Simulation summary

[DFT-PBEsol] Rb2TlKH4 (space group Cmmm): polycrystalline shear wave velocity = 1.669 km s⁻¹, ΘD (elastic) = 194.2 K
[DFT-PBEsol] AlCsSe2 (space group C2/c): polycrystalline shear wave velocity = 1.365 km s⁻¹, ΘD (elastic) = 140.9 K
[PET-MAD-S 1.6 (machine-learned potential)] Be2S2Se3TeZn4 (space group C2): polycrystalline shear wave velocity = 2.814 km s⁻¹, ΘD (elastic) = 340.1 K
[DFT-PBEsol] BaRaZrSnO6 (space group F-43m): polycrystalline shear wave velocity = 3.512 km s⁻¹, ΘD (elastic) = 475.8 K
[DFT-PBEsol] AlGaMgS2Te2 (space group P1): polycrystalline shear wave velocity = 2.084 km s⁻¹, ΘD (elastic) = 231.4 K
[DFT-PBEsol] Al2AsIn3P4 (space group R3m): polycrystalline shear wave velocity = 2.921 km s⁻¹, ΘD (elastic) = 336.9 K
[SevenNet-l3i5+D3(BJ) (machine-learned potential)] Cu2S2Sc2SeTe (space group Cm): polycrystalline shear wave velocity = 2.232 km s⁻¹, ΘD (elastic) = 274.6 K
[DFT-PBEsol] TiTaCu2 (space group P2/m): polycrystalline shear wave velocity = 1.859 km s⁻¹, ΘD (elastic) = 257.4 K